Simulation summary

We ran DFT (LDA) on RbKAuBr₄ (Pmmm, #47) and found that its DOS within ~0.2 eV of E_F is 0.392 states/eV per atom.
We ran DFT (PBEsol) on Hf₂Mn₃Fe (R-3m, #166) (under biaxial strain of +2.25% in the (10-10) plane) (remark: doubtful: the average over energy may be far from the value at the Fermi level itself, and can even change the other way) and found that its DOS within ~0.2 eV of E_F is 0.962 states/eV per atom.
When TiNi₃SiGe (P-6m2, #187) (pressure: 4 GPa) is calculated with LAK, the DOS within ~0.2 eV of E_F is 0.638 states/eV per atom.
When Pt5CuAl4 (P4/mmm) is calculated with DFT (LDA), the DOS within ~0.2 eV of E_F is 0.250 states/eV per atom.